r2SCAN run on SrCa₃Rh₂Ag₂N₂ (space group Fmmm) finished: theoretical density = 5.481 g/cm3, mean nearest-neighbor separation = 2.417 angstrom, a = 7.584 angstrom, b lattice parameter = 10.14 angstrom, unit-cell edge length c = 10.36 angstrom, mean separation ⟨d⟩ between calcium and its 2 closest neighbors = 2.532 angstrom
r2SCAN run on InGa₄AlN₃As₃ (space group P3) finished: theoretical density = 5.540 g/cm3, mean nearest-neighbor separation = 2.106 angstrom, a = 6.272 angstrom, unit-cell edge length c = 6.048 angstrom, average distance between each Ga atom and its closest neighbour = 1.993 angstrom, average distance between each In atom and its closest neighbour = 2.394 angstrom
r2SCAN run on Sn₂Ge₈Se₅STe₄ (space group Amm2) finished: theoretical density = 5.690 g/cm3, mean nearest-neighbor separation = 2.663 angstrom, a = 5.846 angstrom, b lattice parameter = 5.846 angstrom, unit-cell edge length c = 29.98 angstrom, average distance between each Se atom and its closest neighbour = 2.556 angstrom
r2SCAN run on Rb2Tl4TaNbSe8 (space group P-42m) finished: theoretical density = 5.953 g/cm3, mean nearest-neighbor separation = 2.743 angstrom, a = 7.945 angstrom, unit-cell edge length c = 8.369 angstrom, mean separation ⟨d⟩ between niobium and its 4 closest neighbors = 2.410 angstrom, mean separation ⟨d⟩ between tantalum and its 4 closest neighbors = 2.405 angstrom